We ran r2SCAN on Mg$_{2}$Zr$_{3}$NiIr$_{2}$Al (#38) and found that its resistivity times mean free path along worst axis is 30.6 ×10⁻¹⁶ Ω m².

When hexagonal titanium diboride is calculated with r2SCAN, the plasma frequency is 3.69 eV, the rms Fermi velocity is 5.78 ×10⁵ m/s, the resistivity times mean free path is 23.0 ×10⁻¹⁶ Ω m², the lowest plasma frequency is 3.59 eV, the highest plasma frequency is 3.74 eV and the resistivity times mean free path along best axis is 21.6 ×10⁻¹⁶ Ω m².